According to B3LYP-D4/C-PCM, the aqueous cleavage of the Si-O bond of Si(CH3)3-OSi(OH)3 (a cluster model of a silylated oxide or low-k film) by H3PO4 (3 further explicit waters, etchant at 1 mol/L, direct path with no adduct) (remark: this method missed its lab check) has an increase in Gibbs energy at 25 °C across the pair of points setting the barrier in ωB97M-V of 111.0 kJ mol⁻¹.

At the B3LYP-D4/C-PCM level, H3O⁺-assisted hydrolysis of Si(OH)F2–OSiH3 (a cluster mimicking SiO2) at the Si–O bond in water (3 further explicit waters, etchant at 1 mol/L, associative path) (remark: this method missed its lab check; probably too high, as the hydronium must stay beside the bond) shows an increase in Gibbs energy at 25 °C across the pair of points setting the barrier in ωB97M-V of 75.9 kJ mol⁻¹.

At the B3LYP-D4/C-PCM level, the aqueous oxidation of the Si-H bond of Si-H at a corner of a ten-atom cage cut from silicon and capped with H, as on a (111) face (a cluster model of silicon) by H2O2 (3 further explicit waters, etchant at 1 mol/L, multistep oxidation) (remark: this method missed its lab check) shows an increase in Gibbs energy at 25 °C across the pair of points setting the barrier in ωB97M-V of 143.5 kJ mol⁻¹.

At the B3LYP-D4/C-PCM level, Si–Si bond scission in SiH2(OH)-Si(SiH3)(GeH3)2 (SiGe cluster model) by aqueous F⁻ (3 further explicit waters, etchant at 1 mol/L, associative path) (remark: this method missed its lab check) shows an increase in Gibbs energy at 25 °C across the pair of points setting the barrier in ωB97M-V of 75.7 kJ mol⁻¹.

According to B3LYP-D4/C-PCM, Hf–O bond cleavage by HCl in the hafnium silicate cluster model Hf(OH)3-OSi(OH)3 in aqueous solution (3 further explicit waters, etchant at 1 mol/L, its parts already together, a path on which the metal first binds the new group) (remark: this method missed its lab check; rough, as its top isn't a saddle; the metal has fewer neighbors than in many solids, so may react far more easily than its film; the metal may hold too few waters; ωB97M-V's barriers on metals are below measured ones; forms with a further bridge, which can be much lower, were left out) has an increase in Gibbs energy at 25 °C across the pair of points setting the barrier in ωB97M-V of 61.1 kJ mol⁻¹.

At the B3LYP-D4/C-PCM level, the breaking of the Si-O bond in a cluster model of SiO2, Si(OH)2F-OSiH3, on reaction with F⁻ in the aqueous phase (3 further explicit waters, etchant at 1 mol/L, associative path) (remark: this method missed its lab check) shows an increase in Gibbs energy at 25 °C across the pair of points setting the barrier in ωB97M-V of 50.8 kJ mol⁻¹.

At the B3LYP-D4/C-PCM level, the aqueous cleavage of the Al-O bond of Al(OH)F(H2O)-OAl(OH)2(H2O) (a cluster model of Al2O3) by H2O2 (keeping its O-O bond) (3 further explicit waters, etchant at 1 mol/L, a path on which the metal first binds the new group) (remark: this method missed its lab check; the metal has fewer neighbors than in many solids, so may react far more easily than its film; the metal may hold too few waters; ωB97M-V's barriers on metals are below measured ones; forms with a further bridge, which can be much lower, were left out) shows an increase in Gibbs energy at 25 °C across the pair of points setting the barrier in ωB97M-V of 36.5 kJ mol⁻¹.

According to B3LYP-D4/C-PCM, silicon–carbon bond scission by the HF2⁻ ion in water for SiC or SiCO modeled as the cluster Si(CH2SiH3)F2-CH2SiH3 (3 further explicit waters, etchant at 1 mol/L, associative path) (remark: this method missed its lab check) has an increase in Gibbs energy at 25 °C across the pair of points setting the barrier in ωB97M-V of 165.7 kJ mol⁻¹.

According to B3LYP-D4/C-PCM, the aqueous cleavage of the Si-N bond of Si(OH)3-NH2 (a cluster model of silicon nitride) by water (1 further explicit water, in pure water, associative path) (remark: this method missed its lab check; ωB97M-V's Si-N barriers are far below those from measured etch rates) has an increase in Gibbs energy at 25 °C across the pair of points setting the barrier in ωB97M-V of 70.0 kJ mol⁻¹.

At the B3LYP-D4/C-PCM level, the reaction of HF2⁻(aq) with the silicon nitride model cage Si4(NH)6 that breaks the Si–N bond of SiF-NH at one corner (remaining corners terminated with H) (3 further explicit waters, etchant at 1 mol/L, associative path) (remark: this method missed its lab check; ωB97M-V's Si-N barriers are far below those from measured etch rates) shows an increase in Gibbs energy at 25 °C across the pair of points setting the barrier in ωB97M-V of 34.9 kJ mol⁻¹.

At the B3LYP-D4/C-PCM level, the splitting of the Zn(OH)(H2O)2-OSn(OH)3 cluster at its Zn-O linkage by HF2⁻ in aqueous medium (model for IGZO, ITO and other In, Ga, Zn or Sn oxides) (3 further explicit waters, etchant at 1 mol/L, a path on which the metal first binds the new group) (remark: this method missed its lab check; the metal has fewer neighbors than in many solids, so may react far more easily than its film; the metal may hold too few waters; ωB97M-V's barriers on metals are below measured ones; forms with a further bridge, which can be much lower, were left out) shows an increase in Gibbs energy at 25 °C across the pair of points setting the barrier in ωB97M-V of 38.9 kJ mol⁻¹.

At the B3LYP-D4/C-PCM level, aqueous-phase Si–N bond cleavage by H2O, aided by F⁻, in the SiN_x model cluster SiF3-N(SiH3)2 (3 further explicit waters, etchant at 1 mol/L, associative path) (remark: this method missed its lab check; ωB97M-V's Si-N barriers are far below those from measured etch rates) shows an increase in Gibbs energy at 25 °C across the pair of points setting the barrier in ωB97M-V of 55.0 kJ mol⁻¹.

At the B3LYP-D4/C-PCM level, B–N bond scission in aqueous B(OH)2-NHSiH3, a molecular model of SiBN, by H2O with the aid of H3PO4 (3 further explicit waters, etchant at 1 mol/L, associative path) (remark: this method missed its lab check) shows an increase in Gibbs energy at 25 °C across the pair of points setting the barrier in ωB97M-V of 50.3 kJ mol⁻¹.

At the B3LYP-D4/C-PCM level, Ge–Si bond scission in aqueous Ge(SiH3)(OH)2-SiH3, a molecular model of SiGe, by H2O with the aid of HF (3 further explicit waters, etchant at 1 mol/L, direct path with no adduct) (remark: this method missed its lab check; ωB97M-V's barriers for Ge and SiGe are far above those from measured etch rates) shows an increase in Gibbs energy at 25 °C across the pair of points setting the barrier in ωB97M-V of 170.2 kJ mol⁻¹.

According to B3LYP-D4/C-PCM, the scission of the B–O bond in the borosilicate glass model cluster B(OH)2-OSi(OH)3 by aqueous H2PO4⁻ (3 further explicit waters, etchant at 1 mol/L, associative path) (remark: this method missed its lab check) has an increase in Gibbs energy at 25 °C across the pair of points setting the barrier in ωB97M-V of 42.0 kJ mol⁻¹.

At the B3LYP-D4/C-PCM level, the aqueous cleavage of the Si-H bond of Si(SiH3)3-H (a cluster model of silicon) by HF2⁻ with NH4⁺ (3 further explicit waters, etchant at 1 mol/L, its parts already together, associative path) (remark: this method missed its lab check) shows an increase in Gibbs energy at 25 °C across the pair of points setting the barrier in ωB97M-V of 103.1 kJ mol⁻¹.